{"compound": "BaCa2O3 (barium calcium oxide)", "space_group": "P-3m1", "system": "at 300 K", "method": "r²SCAN", "lattice thermal conductivity κ_L [W m⁻¹ K⁻¹]": 4.0, "phonon thermal conductivity of the isotopically pure crystal [W m⁻¹ K⁻¹]": 4.0, "lattice thermal conductivity κ_L for 100 nm grains [W m⁻¹ K⁻¹]": 3.1, "lattice thermal diffusivity (D_lat) [mm²/s]": 1.7, "C_V per unit volume [MJ/(m³ K)]": 2.28, "C_v-weighted anharmonic phonon linewidth as % of frequency": 3.5}
{"compound": "CaBi2Te4 (calcium bismuth telluride)", "space_group": "R-3m", "system": "at 300 K", "method": "r²SCAN+rVV10", "phonon thermal conductivity along the a axis [W m⁻¹ K⁻¹]": 2.8, "κ_L,b [W m⁻¹ K⁻¹]": 2.8, "κ_lat (c axis) [W m⁻¹ K⁻¹]": 0.84}
{"compound": "BaMgZnS3 (barium magnesium zinc sulfide)", "space_group": "Cmcm", "system": "at 300 K", "method": "r²SCAN", "lattice thermal conductivity κ_L [W m⁻¹ K⁻¹]": 1.9, "phonon thermal conductivity of the isotopically pure crystal [W m⁻¹ K⁻¹]": 1.9, "lattice thermal conductivity κ_L for 100 nm grains [W m⁻¹ K⁻¹]": 1.5, "lattice thermal diffusivity (D_lat) [mm²/s]": 1.1, "C_V per unit volume [MJ/(m³ K)]": 1.72, "C_v-weighted anharmonic phonon linewidth as % of frequency": 3.8}
{"compound": "Pr2Mn2O3Se2", "space_group": "I4/mmm", "system": "at 300 K", "method": "r²SCAN", "phonon thermal conductivity along the a axis [W m⁻¹ K⁻¹]": 2.9, "κ_L,b [W m⁻¹ K⁻¹]": 2.9, "κ_lat (c axis) [W m⁻¹ K⁻¹]": 0.63}
{"compound": "Ca2SnS4 (calcium tin sulfide)", "space_group": "Cmmm", "system": "at 300 K", "method": "r²SCAN+rVV10", "lattice thermal conductivity κ_L [W m⁻¹ K⁻¹]": 6.4, "phonon thermal conductivity of the isotopically pure crystal [W m⁻¹ K⁻¹]": 6.5, "lattice thermal conductivity κ_L for 100 nm grains [W m⁻¹ K⁻¹]": 4.2, "lattice thermal diffusivity (D_lat) [mm²/s]": 4.2, "C_V per unit volume [MJ/(m³ K)]": 1.52, "C_v-weighted anharmonic phonon linewidth as % of frequency": 1.5}
{"compound": "Zn3TeS2", "space_group": "Cc", "system": "at 300 K", "method": "r²SCAN", "phonon thermal conductivity along the a axis [W m⁻¹ K⁻¹]": 14, "κ_L,b [W m⁻¹ K⁻¹]": 13, "κ_lat (c axis) [W m⁻¹ K⁻¹]": 14}
{"compound": "AgPdCrO4", "space_group": "Imma", "system": "at 300 K", "method": "r²SCAN+U", "lattice thermal conductivity κ_L [W m⁻¹ K⁻¹]": 6.6, "phonon thermal conductivity of the isotopically pure crystal [W m⁻¹ K⁻¹]": 6.7, "lattice thermal conductivity κ_L for 100 nm grains [W m⁻¹ K⁻¹]": 4.8, "lattice thermal diffusivity (D_lat) [mm²/s]": 2.5, "C_V per unit volume [MJ/(m³ K)]": 2.67, "C_v-weighted anharmonic phonon linewidth as % of frequency": 1.2}
{"compound": "Sc3CrO6 (scandium chromium oxide)", "space_group": "R-3", "system": "at 300 K", "method": "r²SCAN+U", "lattice thermal conductivity κ_L [W m⁻¹ K⁻¹]": 19, "phonon thermal conductivity of the isotopically pure crystal [W m⁻¹ K⁻¹]": 19, "lattice thermal conductivity κ_L for 100 nm grains [W m⁻¹ K⁻¹]": 11, "lattice thermal diffusivity (D_lat) [mm²/s]": 6.9, "C_V per unit volume [MJ/(m³ K)]": 2.71, "C_v-weighted anharmonic phonon linewidth as % of frequency": 0.95}